Simulation summary

When MnFe4Ni(010) (No. 38) (5.7 Å film) is calculated with hybrid DFT (HSE06), the computed band gap is 0.00 eV.

We ran hybrid DFT (HSE06) on InNbO4 (Pnc2) and found that its computed widest gap near the Fermi level is 4.898 eV and its computed gap between filled and empty levels is 4.898 eV.

We ran DFT (r2SCAN) on In4GaAsSb4(11-20) (No. 160) (9.0 Å film) and found that its mean distance to the nearest neighbour is 2.714 Å, its distance between the film's outermost nuclei is 7.678 Å and its shortest distance between two atoms is 2.619 Å.

When a neutral Rb vacancy in CsRbK2OI2 (I4mm) (35-atom cell, from the pure elements) is calculated with r2SCAN+D3(BJ), the formation energy is 2.32 eV.

We ran BEEF-vdW on ZrTaCo4 (No. 216) and found that its volume is 13.3 Å³/atom.

We ran hybrid DFT (HSE06) on Sc4Ag2ZnCd (No. 12) and found that its density of states within about 0.4 eV of the Fermi level is 0.551 states/eV per atom.

We ran GFN1-xTB (tight binding) on TiMo3S5Se3 (No. 8) (remark: doubtful: it relaxed to a cell whose proportions differ from the given one's by over 8%) and found that its density of states within about 0.4 eV of the Fermi level is 0.448 states/eV per atom.

We ran DFT (PBEsol) on Ti6CoSe2 (No. 157) and found that its density of states within about 0.4 eV of the Fermi level is 0.784 states/eV per atom.

We ran DFT (r2SCAN) on Va_O× (next to 4 La) in La3Y2LuO9 (No. 156) (45-atom cell) and found that its mean outward shift of the defect site's first shell of neighbours is 0.033 Å and its largest shift of a host atom is 0.134 Å.

We ran hybrid DFT (HSE06) on As_Se (site 1 of 5) in a sheet of Ga8Te3Se5 (6.67% As) (remark: doubtful) and found that its ionization energy is 6.00 eV.

We ran SG4 on CsRb4I5(11-20) (No. 166) (10.4 Å film) and found that its ionization energy is 5.14 eV.

When a (0001) film of Li2NiO2 (about 10 Å thick) is calculated with AM05, the largest spin moment on one atom is 1.489 μB.

We ran hybrid DFT (HSE06) on BaGaSnSb3 (No. 11) (remark: doubtful: it includes the strain energy of another functional's geometry) and found that its formation energy is -0.38 eV/atom.

We ran PET-OMat-S (machine-learned potential) on Si_Pt× in Ca2PtSi (No. 160) (28-atom cell, from the pure elements) and found that its formation energy is 1.38 eV.

When Ti6CBi2 (No. 139) is calculated with DFT (PBEsol) (remark: without LO-TO splitting), the highest zone-center phonon frequency is 562 cm-1.

We ran DFT (r2SCAN) on NiTeO4(110) (No. 74) (4.3 Å film) (remark: not the ground state) and found that its net magnetic moment is 0.33 μB/atom.